First-principles data

With HSE06, we obtain for N on O's site in amorphous Ta2O5 (mean over sites, Fermi level at the valence band's top, against N2 molecules and O2 molecules) (remark: this method failed its lab check; a learned potential made the glass) a ΔE_f (charge state +1) of 2.67 eV, a ΔE_f (charge state 0) of 5.11 eV and a ΔE_f (charge state -1) of 7.06 eV.
With r2SCAN+rVV10, we obtain for amorphous Al₂O₃-BaO-HfO₂ (molar ratio 29.9:49.4:20.8) (remark: a learned potential made the glass) a volumetric mass density of 5.07 g/cm^3.
Calculations on amorphous Zn57Si30Ge13 oxide with r2SCAN+rVV10 (remark: a learned potential made the glass; this method failed its lab check; its conductivities tend to be low) yield a thermal conductivity at 100 K from Allen-Feldman theory of 0.401 W/(m K), a thermal conductivity at 150 K from Allen-Feldman theory of 0.508 W/(m K), a thermal conductivity at 200 K from Allen-Feldman theory of 0.574 W/(m K), a thermal conductivity at 250 K from Allen-Feldman theory of 0.619 W/(m K), a thermal conductivity at 400 K from Allen-Feldman theory of 0.694 W/(m K) and a thermal conductivity at 500 K from Allen-Feldman theory of 0.719 W/(m K).
With r2SCAN+rVV10, we obtain for amorphous Si₀.₈₈H₀.₁₂ (2.167 g/cc) (remark: a learned potential made the glass; this method failed its lab check; its conductivities tend to be low) a thermal conductivity at 600 K from Allen-Feldman theory of 0.686 W/(m K).
With r2SCAN+rVV10, we obtain for amorphous In₂O₃-SnO₂-Al₂O₃-ZnO (molar ratio 37.3:41.8:11.9:9) (remark: a learned potential made the glass) a site-averaged Al Born charge of 2.86 e, a site-averaged In Born charge of 3.27 e, a site-averaged O Born charge of -2.07 e, a site-averaged Sn Born charge of 4.00 e and a site-averaged Zn Born charge of 2.18 e.
Calculations on amorphous Si₀.₇Y₀.₂₄Al₀.₀₆O₀.₇₄N₀.₇₄ with r2SCAN+rVV10 (remark: a learned potential made the glass) yield a clamped-ion relative permittivity of 3.61 and an ε(0) of 10.2.
With r2SCAN with HSE06's shift, we obtain for amorphous Al₀.₅₉Sc₀.₄₁O₁.₃₃N₀.₁₂ (remark: a learned potential made the glass) a theoretical Tauc gap of 5.101 eV and an index of refraction (n) for 633 nm light of 1.913.
Calculations on Au on Al's site in amorphous Al2O3 with HSE06 (remark: this method missed its lab check; a learned potential made the glass; only 3 of 6 sites gave a value) yield a σ of the vertical level E − E_V over sites, q = +1 → 0 of 0.31 eV.